* Al3InMg2O8 [#8], -2.4% biaxial strain in the (100) plane, other dimensions held: DFT-PBEsol harmonic mean of the directional hole effective masses 3.711 m_0, E_strain 17.99 meV per atom, direction-averaged in-plane stress σip (positive for tension) -11.71 GPa
* GaScMgO4 [#160], +3% biaxial strain in the (0001) plane, other dimensions held: mBJ harmonic mean of the directional hole effective masses 1.724 m_0
* Zn5Mg3Te8 [#6]: DFT-PBE effective mass of electrons 0.12 m_0
* NaLaTi2O6 [P4/mmm]: DFT-PBEsol a 3.851 Å, cell parameter along the c axis 7.794 Å, calculated density 5.080 g cm⁻³, mean distance to the closest neighbouring atom 2.077 Å